DFT results

| Compound | Symmetry | Case | Method | Remark | Result |
|---|---|---|---|---|---|
| bare 4H-polytype SiC(11$\bar{2}$0) | - | surface Si atom (bonded to 3 C, and to C and Zn of the adsorbate; 0.1 Å below the adsorbate-free surface's top heavy atom) beside reacted ZnEt2 (split into C2H5Zn (on C and Si) and C2H5 (on Si)), surface coverage 0.93 nm⁻² | r2SCAN on r2SCAN+rVV10 geometries | other products may be lower | ground-state QTAIM charge of Si 2.65 e; Q$_{Bader}$ of Si (final state, incl. core-hole charge) 1.66 e |
| transition state of the gas-phase ligand exchange Sc(Me-amd)Cp2 + SiH3N(CH3)2 → Sc(N(CH3)2)Cp2 + SiH3N(C(CH3)(NCH3))(CH3) | - | singlet path, step 1 of 2; Me-amd: N,N'-dimethylacetamidinate | ωB97X-D3(BJ) | - | Si-N bond distance (bond that forms during the reaction) 2.90 Å; MBO(Si–N) for the bond formed during the reaction 0.05 |
| pristine GaN(10$\bar{1}$0) | - | ordered monolayer of the carboxylic acid C13H26O2 (R-COOH → RCOO* + H*, R = dodecyl, H* on a surface anion), coverage 3.04 molecules nm⁻², 1 per surface cell | rev-vdW-DF2 | this kind of calculation missed its lab check | molecular layer thickness, taken as the vertical distance from the uncoated surface's top atom to the layer's top atom, H not counted 10.6 Å |
| Co atom inserted into amorphous Y$_2$O$_3$ | - | energetically preferred site of each cell, arithmetic mean over cells | DD-PBE0 on r2SCAN geometries | not checked against measurements; a learned potential made the glass; charge or spin leaves the guest in some cells | acceptor ionization energy (0/-1) 4.77 eV |
| non-crystalline In–Ga–Zn oxide with [In]:[Ga]:[Zn] = 10:1:1 | - | In atom (neighbours O at 2.09, 2.10, 2.18, 2.21, 2.26 and 2.51 Å; nearest metal Zn at 2.96 Å; 6.87 Å from the defect) at an O vacancy holding one H (charge 0; as H on metal; the missing O was bonded to 3 In and 1 Ga; nearest metals Ga at 1.8 Å, In at 2.3 Å, In at 2.5 Å, In at 2.8 Å and In at 3.5 Å) | LAK on r2SCAN geometries | not checked against measurements; a learned potential made the glass; it may ionize in a larger cell; the isotropic part lacks core polarization; this form is never the stable one in HSE06 | isotropic hyperfine constant A$_{iso}$ of ¹¹⁵In 134 MHz; principal ¹¹⁵In hyperfine coupling constant of least magnitude 129 MHz; ¹¹⁵In HFCC (intermediate-magnitude principal component) 130 MHz; largest-magnitude principal value of the ¹¹⁵In hyperfine tensor 143 MHz |
| ZrO$_2$ (polar orthorhombic, No. 29) doped with Al on 3.12% of cation sites and Cl on 1.56% of anion sites | - | unstressed, one Zr$_{31}$AlO$_{63}$Cl special quasi-random structure, single-domain, long axis labelled 1, positive 3 along the polarization relative to the fluorite parent phase | HSE06 | not checked against measurements | stiffness matrix element C44 86 GPa; stiffness matrix element C55 66 GPa; stiffness matrix element C66 108 GPa |
| alpha-Al$_2$O$_3$ | - | substitutional Cl on the O site adjacent to substitutional Hf on the Al site, charge +1, spin 1/2, about C1 symmetry, nucleus: O with 3 Al at 1.81 to 1.96 Å and 1 Hf at 2.01 Å, 2.01 Å from the atom with the most spin | DD-PBE0 on HSE06 geometries | - | Fermi contact hyperfine coupling a$_{iso}$ of ¹⁷O 0.90 MHz; anisotropic ¹⁷O hyperfine coupling constant b (A∥ = a + 2b) -6.53 MHz; oxygen-17 quadrupole coupling constant (QCC) 2.10 MHz; local spin population from Voronoi analysis 0.065 electrons |
| zinc-blende GaAs | F-43m | W on Ga's site, in its lowest form at each charge | r2SCAN | - | relaxation volume in charge state -1 with the Fermi level at the valence band maximum 2.9 Å³; relaxation volume of the defect with charge -1, electron chemical potential at the CBM -14.8 Å³; change in formation energy per unit tensile biaxial strain in the (001) plane for charge state -1 with the Fermi level at the valence band maximum -15 meV/%; strain derivative of the defect formation energy under uniaxial tension along [110], charge state -1, Fermi level at the VBM -7 meV/% |
| Si-O scission by H$_3$PO$_4$(aq) in Si(OH)$_3$-OHf(OH)$_3$ (Hf silicate cluster) | - | microsolvated by 3 extra waters, 1 mol/L etchant, associative route | PBE0-D3(BJ)/SMD//B3LYP-D4 | this method missed its lab check; the change with temperature is unreliable; the metal has fewer neighbors than in many solids, so may react far more easily than its film; the metal may hold too few waters; forms with a further bridge, which can be much lower, were left out | per-bond log10 TST rate (rate in s⁻¹) for 1 M etchant at T = 80 °C 0.5; per-bond log10 TST rate (rate in s⁻¹) for 1 M etchant at T = 160 °C 2.8 |
| amorphous gallium-zinc oxide (5:1 Ga:Zn) | - | Ga atom (bonded to 4 O at 1.83 to 1.87 Å) (the highest in coupling of 3 such), no defects, quench #7 | r2SCAN | such values missed their lab check; a learned potential made the glass | C_Q(⁷¹Ga) 6.6 MHz; η (EFG) 0.83 |
| S diffusion along the Σ11 (332)[1-10] symmetric tilt grain boundary in fcc Cu | - | - | RPBE | the same calculation in r2SCAN missed its lab check | E(substitutional S) − E(most stable S state there) 0.01 eV; relative energy of the substitutional S–vacancy pair on Cu sites, referenced to the most stable S state there 0.23 eV; energy of the S interstitial/interstitialcy relative to the lowest-energy S configuration there 0.00 eV |
| C | Fd$\bar{3}$m, cubic | substitutional Be adjacent to interstitial H, spin state with total moment 1 μB for defect charge 0 and 0 μB for defect charge -1 | DD-r2SCAN + one-dimensional multiphonon theory with HSE06 coupling | from an extrapolated curve; other routes probably dominate; such values missed their lab check badly, and real capture can be far faster | hole capture cross-section σ$_p$ at 300 K via direct multiphonon emission, defect charge q = -1 before capture 2.1e-14 cm² |